First-principles data

The band of the O-C stretch of CH3 bonded to O (mixed with the Si-O stretch of O bonded to C and Si; skeletal bend at Si bonded to four O; 8 modes per cell) on α-cristobalite SiO2(101) with 4.9 OCH3 per nm² (1.6 nm² cell) was studied in r²SCAN+rVV10, where its mean length of the stretching bonds equals 1.427 Å, its Cartesian force constant between the bond's two atoms (along the bond) equals 20.9 eV/Å² and its share of the named motion in the band equals 49 %.